Calculated properties

formula & space group & case & method & remark & calculated band-gap energy [eV] & lab value \\
\hline
Pb₃ZnSTe₃ & R3m & - & r2SCAN0 & doubtful: this method may have relaxed the cell to another structure than the given one & 1.42 & - \\
α-silver gallium oxide & R3̄m & - & HSE06 & - & 2.06 & band gap 2.38 eV (α, delafossite) \\
Zr₂ZnSi₂ & C2/c & - & r2SCAN & - & 0.00 & - \\
In₃GaTe₄ & Cmcm & - & HISS & - & 0.56 & - \\
Cd₂HfZn₃ & P4/mmm & - & WC & - & 0.00 & - \\
Zn8AgAu & P2/m & - & HSE06 & - & 0.00 & - \\
spinel GeSi₂N₄ & - & - & PBEsol+D3(BJ) & - & 3.16 & - \\
Sc₄SnN₂Se & P6̄m2 & cell parameters taken from Sc₄SnC₂Se & r2SCAN+SOC & - & 0.00 & - \\
A15 Ta₃Ge & - & - & HSE06 & - & 0.00 & band gap 0 eV (A15 (Cr3Si type), a metal, no gap) \\
Mg4IrCu & I422 & at 7.5 GPa & HISS & - & 0.00 & - \\
Zn₂InPN₄ & I4̄ & cell parameters taken from Zn₂GaPN₄ & HSE06 & - & 3.31 & - \\
CsGaH₄ & F4̄3m & - & HSE06 & - & 5.84 & - \\